- a-InGaZnO4 at a low density of 4.75 g/cm³, Zn atom (bonded to 4 O; to 5 O without the defect; 1.85 Å from the defect) at an O vacancy (charge 0; the missing O was bonded to 2 In, 1 Ga and 1 Zn; nearest metals Zn at 1.8 Å, Ga at 1.9 Å, In at 2.6 Å, In at 2.6 Å and Ga at 3.3 Å): HSE06 on r2SCAN geometries (remark: such values missed their lab check; a learned potential made the glass) ⁶⁷Zn C_Q 16.6 MHz